DFT results

crystal & space group & case & functional & static permittivity \\
\hline
ordered Ge$_{1.5}$Si$_{1.5}$N$_{4}$ & P-6 & +0.5% biaxial strain in the (0001) plane & GGA-PBE & 9.2 \\